Computed values

Si: the Si(001) surface with 1 B, 1 P, 1 Si and 1 H added, structure a87fff by PBEsol → energy relative to the initial configuration -0.52 eV